Compound & Case & Method & Remark & Result \\
\hline
Cu(111) (clean surface) & reaction C5H4N* + H2 → pyridine + H* at a full inhibitor layer of pyridine (bound by pyridine → C5H4N* + ½ H2; 4.7 per nm²), lateral cell area 1.48 nm², under 10 Pa of gas & transition-state theory on optB88-vdW//r2SCAN+rVV10 & r2SCAN+rVV10 missed its lab check on layers' densities and losses & log10 of the net rate per site in s⁻¹ at 150 °C, ignoring competing reactions -7.6; log10 of the net rate per site in s⁻¹ at 250 °C, ignoring competing reactions -5.6; log10 of the net rate per site in s⁻¹ at 350 °C, ignoring competing reactions -4.2; log10 of the net rate per site in s⁻¹ at 450 °C, ignoring competing reactions -3.2 \\
amorphous In-Ga-Zn oxide (In:Ga:Zn = 2:3:1) & In atom (neighbours O at 2.07, 2.07, 2.16, 2.19 and 2.26 Å; nearest metal Ga at 3.02 Å; 2.3 Å from the defect) at an O vacancy (charge +1; the missing O was bonded to 1 In and 2 Ga; nearest metals Ga at 1.8 Å, In at 2.3 Å, Ga at 2.6 Å, Ga at 3.4 Å and Ga at 3.8 Å) & HSE06 on r2SCAN geometries & not checked against measurements; a learned potential made the glass; this method's Ga and In couplings were 30 to 70% too small in two measured radicals; the isotropic part lacks core polarization; this form is never the stable one in HSE06 & A$_{iso}$(¹¹⁵In) 391 MHz; principal ¹¹⁵In hyperfine coupling constant of least magnitude 378 MHz; principal ¹¹⁵In hyperfine coupling constant of intermediate magnitude 379 MHz; strongest principal hyperfine coupling to the indium-115 nucleus 416 MHz \\